HSEsol predicts that platinum palladium selenide (PtPd4Se8) (No. 166) has an electronic DOS in a window of about ±0.4 eV centered on the Fermi energy of 0.245 states/eV per atom.
HSE06 gives Na2Li3SbO5 (No. 8) a calculated band gap Eg of 4.19 eV.